Calculated properties

formula & symmetry & method & mean Bader basin volume (Ti) [Å³] & mean Bader basin volume (Co) [Å³] & mean Bader basin volume (Ru) [Å³] & mean Bader basin volume (Ga) [Å³] \\
\hline
intermetallic TiCoRuGa & F-43m, No. 216 & DFT (r2SCAN) & 8.9 & 13.2 & 17.7 & 12.0 \\